DFT results

Task: estimate the r2SCAN result for Ge5La8Si (I-4).
Answer: elastic tensor component C11 102 GPa, elastic tensor component C12 26.2 GPa, elastic tensor component C13 26.8 GPa, elastic tensor component C33 101 GPa, elastic tensor component C44 26.4 GPa and elastic tensor component C66 26.1 GPa

Q: What does r2SCAN give for InLaSnY (Amm2)?
A: The elastic tensor component C11 is 106 GPa, the elastic tensor component C12 is 44.3 GPa, the elastic tensor component C13 is 28.1 GPa, the elastic tensor component C22 is 92.1 GPa, the elastic tensor component C23 is 35.8 GPa and the elastic tensor component C33 is 124 GPa.

Q: What does r2SCAN give for ScZn2Zr2 (Cmcm)?
A: The elastic tensor component C11 is 130 GPa, the elastic tensor component C12 is 80.9 GPa, the elastic tensor component C13 is 71.3 GPa, the elastic tensor component C22 is 172 GPa, the elastic tensor component C23 is 39.6 GPa and the elastic tensor component C33 is 167 GPa.

Task: estimate the r2SCAN result for Ag5Al2Sr (Immm).
Answer: elastic tensor component C44 12.5 GPa, elastic tensor component C55 34.9 GPa and elastic tensor component C66 23.5 GPa